Calculated properties

low-density a-InGaZnO4 (ρ = 5.53 g/cm³), O atom (bonded to 3 In and 1 Ga; to 2 In and 1 Ga without the defect; 2.65 Å from the defect) at an O vacancy (charge 0; the missing O was bonded to 2 In and 2 Ga; nearest metals Ga at 1.7 Å, In at 1.8 Å, In at 2.4 Å, Ga at 2.5 Å and In at 3.3 Å)
functional: LAK on r2SCAN geometries
remark: such values missed their lab check; a learned potential made the glass
C_Q (e²qQ/h) of ¹⁷O: 2.51 MHz